Computed values

formula, symmetry, system, functional, remark, result, experiment
PuGa, I4/mmm, -, PBEsol+SOC, -, total magnetic moment per atom 2.48 μ_B/atom, -
YRu, Pm-3m, -1.5% uniaxial strain along [111], SevenNet-l3i5 (machine-learned potential), -, mean atomic volume 19.8 Å³/atom, -
zinc-blende CdS, "F4̄3m, #216", "+2.25% shear, axes [110] and [001]", hybrid DFT (HSE06), -, electron band mass 0.17 mₑ, "unstrained CdS (wurtzite, zincblende): electron mass = 0.21 m_e (300 K)"
C₂₈H₁₂F₄N₄O₂S₂, "P1̄, #2", -, rVV10, doubtful: the gap is so narrow that the bands may be inverted, orientationally averaged effective hole mass (harmonic average) 1.395 mₑ, -
SrFeRhAs₂, "F222, #22", F222-ordered, r2SCAN-L, doubtful: it includes the strain energy of another functional's geometry, formation enthalpy -0.67 eV atom⁻¹, -
CoAg₂Sn₄, "C2/m, #12", in the PdAg₂Sn₄ lattice, DFT (r2SCAN), -, N(E) within ~0.2 eV of E_F 0.340 states/eV per atom; arithmetic mean of the Voigt and Reuss shear moduli 31.71 GPa; Hill-averaged Young's modulus 78.22 GPa; Poisson's ratio (Voigt–Reuss–Hill average) 0.233; polycrystalline P-wave velocity 3.392 km s⁻¹; polycrystalline transverse sound velocity 2.001 km s⁻¹, -
Ge₂SnSSe₂, "Imm2, #44", -, hybrid DFT (HSE06), -, calculated band-gap energy 0.18 eV, -
LaV₂Si₂C, "P4/mmm, #123", -, DFT-PBEsol, -, mean atomic volume 15.1 Å³/atom, -
Lu₂Br₅, "P2₁/m, #11", "+3% [010] uniaxial strain, lateral dimensions fixed", rVV10, "doubtful: the average over energy may be far from the value at the Fermi level itself, and can even change the other way", N(E) within ~0.4 eV of E_F 0.373 states/eV per atom, -
Ni8Cd, I4/mmm, -, DFT (r2SCAN), -, mean atomic volume 11.4 Å³/atom, -
PbCdSe2, P4/mmm, -, MACE-MPA-0 (machine-learned potential), -, lowest zone-center optical phonon frequency (negative if imaginary) -113.7 1/cm, -
Ag₂Ni₂TeO₆, "C2/m, #12", -, AM05+U, -, N(E) within ~0.4 eV of E_F 0.147 states/eV per atom; spin polarization near the Fermi level 32.91 %; maximum local spin moment 1.736 μ_B, -